one Na atom on free-standing monolayer h-BN with a single B vacancy, at 2% biaxial tension by r2SCAN+rVV10 (remark: this method missed its lab check) -> −ΔE_ads at the most stable site, relative to the free atom 4.07 eV, penetration transition-state energy vs. free atom -1.18 eV, energy of the Na atom at its global minimum site, bulk Na as reference -2.94 eV, relative energy of the pass-through transition state (zero: Na atom in its bulk) -0.05 eV, energy change from an adatom on the pristine sheet to the most stable site -3.93 eV, energy relative to an adatom on the pristine sheet at the transition state for passing through -1.04 eV
ruthenium (P63/mmc, no. 194), substitutional-interstitial Ti-C pair (Ti on the Ru site), 3.34 Å pair in a 96-site cell, 3 host atoms common to both first shells, C–Ru coordination number 6 by PBEsol on rescaled r2SCAN geometries (remark: not checked against measurements) -> pair binding energy (positive when binding is favorable) 0.165 eV
one K atom on free-standing monolayer 1H-WS2 with a vacancy of one W and all its six S neighbours by rev-vdW-DF2 on r2SCAN+rVV10 geometries (remark: the same calculation in r2SCAN+rVV10 missed its lab check; the empty opening is metastable) -> −ΔE_ads at the most stable site, relative to the free atom 3.35 eV, penetration transition-state energy vs. free atom -2.08 eV, energy change from an adatom on the pristine sheet to the most stable site -2.17 eV, energy relative to an adatom on the pristine sheet at the transition state for passing through -0.91 eV
single Re atom on freestanding monolayer h-BN with one B vacancy by HSE06+rVV10 on r2SCAN+rVV10 geometries (remark: the same calculation in r2SCAN+rVV10 missed its lab check; a second code binds it more weakly) -> −ΔE_ads at the most stable site, relative to the free atom 9.10 eV, penetration transition-state energy vs. free atom -7.95 eV